DFT results

Task: estimate the r²SCAN result for an O atom (bonded to 2 In and 1 Zn at 1.95 to 2.08 Å) in amorphous InGaZnO4 (defect-free, quenched sample 7) (remark: such values missed their lab check; a learned potential made the glass).
Answer: ¹⁷O C_Q 4.74 MHz and quadrupolar asymmetry parameter η_Q 0.67

Q: What does r²SCAN give for an O atom (bonded to 2 In and 1 Zn; 3.50 Å from the defect) at interstitial H (charge -1; as H on metal; nearest metals In at 1.7 Å, In at 2.4 Å, In at 3.1 Å, Zn at 3.3 Å and Zn at 3.6 Å) in amorphous multicomponent oxide with In, Ga and Zn cations in a mole ratio of 4:2:3 (remark: such values missed their lab check; a learned potential made the glass; usually not the lowest form at this charge; the sign means little, as η is near 1)?
A: The ¹⁷O C_Q is -3.28 MHz and the quadrupolar asymmetry parameter η_Q is 0.95.

Task: estimate the HSE06 on r²SCAN geometries result for an O atom (bonded to 1 In and 2 Ga at 1.80 to 2.13 Å) in amorphous In-Ga oxide (In:Ga = 1:2) (defect-free, quenched sample 2) (remark: such values missed their lab check; a learned potential made the glass).
Answer: ¹⁷O C_Q 6.14 MHz

Task: estimate the r²SCAN result for an O atom (bonded to 2 In and 2 Zn; 2.74 Å from the defect) at an O vacancy holding one H (charge -1; as H on metal; the missing O was bonded to 3 In; nearest metals In at 1.9 Å, In at 2.2 Å, In at 2.4 Å, In at 2.5 Å and Ga at 3.6 Å) in amorphous multicomponent oxide with In, Ga and Zn cations in a mole ratio of 5:1:6 (remark: such values missed their lab check; a learned potential made the glass; it may ionize in a larger cell; metals trap two of the electrons, and in HSE06 such forms are almost never as stable as charge +1; includes a lasting rearrangement of the glass).
Answer: ¹⁷O C_Q 1.13 MHz and quadrupolar asymmetry parameter η_Q 0.54

Q: What does HSE06 on r²SCAN geometries give for an O atom (bonded to 1 In and 2 Ga at 1.88 to 2.17 Å) in amorphous multicomponent oxide with In, Ga and Zn cations in a mole ratio of 1:3:2 (non-defective cell, melt-quench realization 3) (remark: such values missed their lab check; a learned potential made the glass)?
A: The ¹⁷O C_Q is 3.34 MHz.

Task: estimate the LAK on r²SCAN geometries result for an O atom (bonded to 4 In; 2.67 Å from the defect) at an O vacancy holding one H (charge +1; as H on metal; the missing O was bonded to 4 In; nearest metals In at 2.0 Å, In at 2.4 Å, In at 2.5 Å, In at 2.6 Å and In at 3.2 Å) in a-In-Ga-O (cation ratio In:Ga = 3:1) (remark: such values missed their lab check; a learned potential made the glass).
Answer: ¹⁷O C_Q -2.68 MHz

Task: estimate the r²SCAN result for an O atom (bonded to 2 In, 1 Ga and 1 Zn; 3.11 Å from the defect) at interstitial H (charge +1; as a hydroxyl; nearest metals Zn at 2.3 Å, Zn at 2.4 Å, In at 2.6 Å, In at 2.6 Å and In at 2.8 Å) in amorphous multicomponent oxide with In, Ga and Zn cations in a mole ratio of 3:1:2 (remark: such values missed their lab check; a learned potential made the glass).
Answer: ¹⁷O C_Q 3.29 MHz and quadrupolar asymmetry parameter η_Q 0.61

Q: What does HSE06 on r²SCAN geometries give for an O atom (bonded to 4 In; 3.97 Å from the defect) at an O vacancy holding two H (charge 0; as two H on metals; the missing O was bonded to 4 In; nearest metals In at 1.8 Å, In at 2.4 Å, In at 2.5 Å, In at 3.1 Å and In at 3.7 Å) in amorphous In2O3 (remark: such values missed their lab check; a learned potential made the glass)?
A: The ¹⁷O C_Q is 1.73 MHz.

Task: estimate the HSE06 on r²SCAN geometries result for an O atom (bonded to 1 In, 1 Ga and 2 Zn; 3.50 Å from the defect) at an O vacancy (charge +2; the missing O was bonded to 2 In, 1 Ga and 1 Zn; nearest metals In at 2.0 Å, Zn at 2.2 Å, Ga at 2.3 Å, In at 2.7 Å and Zn at 3.3 Å) in amorphous In-Ga-Zn oxide (In:Ga:Zn = 1:3:6) (remark: such values missed their lab check; a learned potential made the glass; includes a lasting rearrangement of the glass).
Answer: ¹⁷O C_Q -3.07 MHz

Q: What does LAK on r²SCAN geometries give for an O atom (bonded to 3 Ga at 1.80 to 1.94 Å) in amorphous multicomponent oxide with In, Ga and Zn cations in a mole ratio of 2:3:1 (non-defective cell, melt-quench realization 2) (remark: such values missed their lab check; a learned potential made the glass)?
A: The ¹⁷O C_Q is 4.79 MHz.

Q: What does r²SCAN give for an O atom (bonded to 3 In and 1 Zn; 3.06 Å from the defect) at an O vacancy holding two H (charge 0; as two H on metals; the missing O was bonded to 2 In and 2 Zn; nearest metals In at 2.2 Å, In at 2.2 Å, Zn at 2.6 Å, Zn at 3.1 Å and In at 3.7 Å) in amorphous multicomponent oxide with In, Ga and Zn cations in a mole ratio of 2:1:2 (remark: such values missed their lab check; a learned potential made the glass)?
A: The ¹⁷O C_Q is -1.73 MHz and the quadrupolar asymmetry parameter η_Q is 0.56.